Relaxed structures from a DFT study of SiH2I2 adsorbed on Si-terminated CoSi2(111) precovered with 3.4 acac per nm²

They can include metastable forms and reference structures, such as a clean host or a free molecule. Learned potentials proposed many of the starting structures, and made any amorphous part.

A slab (C25Co48H35O10Si96), relaxed in rev-vdW-DF2 with the first 72 atoms held:
214
Lattice="13.1029 0 0 -6.5515 11.3475 0 0 0 32.5" pbc="T T F"
Si 4.368 0 6
Si 10.919 0 6
Si 1.092 1.891 6
Si 7.643 1.891 6
Si -2.184 3.783 6
Si 4.368 3.783 6
Si 1.092 5.674 6
Si 7.643 5.674 6
Si -2.184 7.565 6
Si 4.368 7.565 6
Si -5.46 9.456 6
Si 1.092 9.456 6
Co 2.184 0 6.772
Co 8.735 0 6.772
Co -1.092 1.891 6.772
Co 5.46 1.891 6.772
Co 2.184 3.783 6.772
Co 8.735 3.783 6.772
Co -1.092 5.674 6.772
Co 5.459 5.674 6.772
Co -4.368 7.565 6.772
Co 2.184 7.565 6.772
Co -1.092 9.456 6.772
Co 5.459 9.456 6.772
Si 0 0 7.544
Si 6.551 0 7.544
Si 3.276 1.891 7.544
Si 9.827 1.891 7.544
Si 0 3.783 7.544
Si 6.551 3.783 7.544
Si -3.276 5.674 7.544
Si 3.276 5.674 7.544
Si 0 7.565 7.544
Si 6.551 7.565 7.544
Si -3.276 9.456 7.544
Si 3.276 9.456 7.544
Si 2.184 0 9.088
Si 8.735 0 9.088
Si -1.092 1.891 9.088
Si 5.46 1.891 9.088
Si 2.184 3.783 9.088
Si 8.735 3.783 9.088
Si -1.092 5.674 9.088
Si 5.459 5.674 9.088
Si -4.368 7.565 9.088
Si 2.184 7.565 9.088
Si -1.092 9.456 9.088
Si 5.459 9.456 9.088
Co 0 0 9.861
Co 6.551 0 9.861
Co 3.276 1.891 9.861
Co 9.827 1.891 9.861
Co 0 3.783 9.861
Co 6.551 3.783 9.861
Co -3.276 5.674 9.861
Co 3.276 5.674 9.861
Co 0 7.565 9.861
Co 6.551 7.565 9.861
Co -3.276 9.456 9.861
Co 3.276 9.456 9.861
Si 4.368 0 10.633
Si 10.919 0 10.633
Si 1.092 1.891 10.633
Si 7.643 1.891 10.633
Si -2.184 3.783 10.633
Si 4.368 3.783 10.633
Si 1.092 5.674 10.633
Si 7.643 5.674 10.633
Si -2.184 7.565 10.633
Si 4.368 7.565 10.633
Si -5.46 9.456 10.633
Si 1.092 9.456 10.633
Si 3.273 1.877 12.121
Si 9.854 1.872 12.146
Si 6.562 3.761 12.133
Si 3.269 5.659 12.149
Si 6.529 7.536 12.142
Si -3.269 9.425 12.129
Si 0.024 11.338 12.129
Si 6.542 11.32 12.133
Si 0.011 3.77 12.15
Si -3.259 5.644 12.153
Si 0.031 7.535 12.16
Si 3.287 9.427 12.152
Co 1.098 1.851 13.01
Co 7.683 1.863 13.01
Co 4.38 3.74 13.003
Co 7.645 5.637 13
Co -2.153 7.534 12.969
Co 1.109 9.439 12.951
Co 7.642 9.4 12.993
Co -2.156 11.301 12.953
Co 4.387 11.313 13.043
Co -2.16 3.76 13.055
Co 1.112 5.654 13.067
Co 4.35 7.529 13.06
Si -4.355 11.307 13.448
Si 5.478 1.859 13.47
Si 2.191 3.756 13.54
Si -4.35 7.543 13.506
Si -1.07 9.453 13.544
Si 12.016 1.877 13.571
Si 8.744 3.772 13.557
Si -1.08 5.673 13.599
Si 5.448 5.655 13.552
Si 5.452 9.43 13.567
Si 2.19 11.328 13.556
Si 2.162 7.592 13.657
Si 3.984 0.604 15.186
Si 7.238 2.534 15.237
Si 7.249 6.344 15.22
Si -2.523 8.209 15.203
Si 0.767 10.04 15.24
Si 7.244 10.093 15.244
Si 10.537 0.658 15.286
Si 0.693 2.537 15.268
Si 3.995 4.432 15.266
Si 10.522 4.433 15.291
Si 0.732 6.289 15.321
Si 3.986 8.201 15.336
Co 1.778 0.654 15.499
Co 5.036 2.522 15.534
Co -4.721 8.243 15.622
Co 8.337 0.666 15.692
Co 11.616 2.572 15.723
Co 1.824 4.396 15.674
Co 8.309 4.463 15.694
Co 5.074 6.322 15.716
Co -1.438 10.114 15.723
Co 5.057 10.123 15.702
Co -1.477 6.326 15.779
Co 1.821 8.165 15.904
Si 2.905 2.474 16.502
Si 6.133 4.397 16.528
Si 9.422 6.346 16.465
Si -3.658 10.141 16.492
Si -0.312 0.629 16.554
Si 6.151 0.696 16.584
Si 9.373 2.581 16.582
Si -0.351 4.434 16.61
Si -0.373 8.215 16.569
Si 6.238 8.192 16.562
Si 2.888 6.238 16.703
Si 2.83 10.15 16.653
H 10.737 0.967 17.87
H 4.254 8.572 17.914
O 3.012 1.822 18.096
O 5.931 3.796 18.149
O -3.879 10.429 18.171
O -0.005 0.569 18.342
O 6.065 0.963 18.29
O 0.142 4.625 18.312
O 6.584 8.13 18.321
O 9.192 2.781 18.378
O 2.954 5.986 18.445
O 2.609 10.246 18.463
H -1.943 6.495 18.648
C 10.999 1.413 18.829
C 4.521 9.013 18.875
C 12.296 1.121 19.229
H 7.89 5.364 19.202
C -0.082 5.608 19.17
C 5.827 8.717 19.236
C 10.072 2.353 19.26
C 6.506 3.765 19.326
C 3.521 9.864 19.338
C 3.095 1.72 19.386
C -3.367 10.562 19.367
C 6.399 1.255 19.518
C -1.501 5.926 19.492
H -1.954 8.984 19.464
H -2.094 5.005 19.566
C 2.357 6.224 19.591
H 6.277 5.85 19.722
C 7.034 5.059 19.841
C 0.974 6.24 19.834
H -3.612 8.486 19.824
H 2.147 3.557 19.893
H 3.913 3.616 19.878
H 0.64 10.661 19.881
C 3.247 0.459 19.997
C 6.605 2.553 20.013
C -2.88 9.293 19.989
C 3.053 2.988 20.165
H 7.203 9.908 20.346
C 6.584 0.065 20.408
H -1.595 6.52 20.411
H 4.113 7.14 20.43
C -0.186 1.463 20.545
C 6.551 9.031 20.502
H 0.065 2.539 20.57
C 9.982 2.949 20.631
H 9.367 3.855 20.614
H -0.945 10.953 20.612
H 0.751 0.904 20.666
C 3.299 6.467 20.735
C 3.315 10.338 20.738
H 2.876 11.343 20.737
H 0.684 6.764 20.75
H 7.208 8.185 20.757
H 7.359 4.998 20.889
H 6.951 2.61 21.047
H 10.976 3.194 21.028
H 3.763 5.515 21.046
H 3.486 0.464 21.062
H -2.662 9.397 21.061
H 3.073 2.814 21.249
H 9.52 2.233 21.332
H 5.879 9.225 21.345
H 2.611 9.662 21.258
H 4.25 10.35 21.309
H 7.051 0.331 21.366
H 12.241 1.252 21.385
H 2.774 6.881 21.607
